r2SCAN run on Nb5Ru6Sb (space group Immm) finished: total DOS at the Fermi energy calculated with SOC = 0.68 per eV per atom
r2SCAN run on Co2MnHf8 (space group C2/m) finished: total DOS at the Fermi energy calculated with SOC = 0.73 per eV per atom, SOC-corrected cohesive energy = 5.58 eV atom⁻¹